{"formula": "Cs₃InP₂", "sg": "Ibam", "xc": "DFT-r2SCAN", "enthalpy of formation [eV per atom]": -0.52}
{"formula": "WMoNiAl", "sg": "F4̄3m", "xc": "RPA@r²SCAN", "enthalpy of formation [eV per atom]": 0.02}
{"formula": "half-Heusler NbIrSn", "xc": "PET-OMAD-S (machine-learned potential)", "enthalpy of formation [eV per atom]": -0.51}
{"formula": "NbO₂", "sg": "P6₃/mmc", "xc": "r²SCAN+D3(BJ)", "enthalpy of formation [eV per atom]": -2.42, "lab value": "NbO2 (I41/a): formation enthalpy -795 kJ/mol, or -2.747 eV/atom (298 K)"}
{"formula": "BaMnZnF₆", "sg": "P312", "xc": "DFT-PBEsol", "enthalpy of formation [eV per atom]": -2.81}
{"formula": "MoSnS₄", "sg": "I4̄", "xc": "DFT-PBEsol", "enthalpy of formation [eV per atom]": -0.30}
{"formula": "Ga₃BAs₄", "sg": "R3m", "xc": "DFT-HSE06", "remark": "doubtful: it includes the strain energy of another functional's geometry", "enthalpy of formation [eV per atom]": -0.21}
{"formula": "ScZrGe", "sg": "P4/nmm", "xc": "BEEF-vdW", "enthalpy of formation [eV per atom]": -0.65}
{"formula": "Cu2Ga2S5", "sg": "P-3m1", "xc": "DFT-r2SCAN", "remark": "doubtful: it includes the strain energy of another functional's geometry", "enthalpy of formation [eV per atom]": -0.52}
{"formula": "Ti₂NbGeSi₅", "sg": "C2", "xc": "PET-MAD-S 1.6 (machine-learned potential)", "enthalpy of formation [eV per atom]": -0.49}
{"formula": "Zr3CuPd2Al3", "sg": "P-62m", "xc": "optB88-vdW", "enthalpy of formation [eV per atom]": -0.65}
{"formula": "SbCrF₆", "sg": "R3̄", "xc": "DFT-HSE06", "remark": "doubtful: it relaxed to a cell whose proportions differ from the given one's by over 8%", "enthalpy of formation [eV per atom]": -2.64}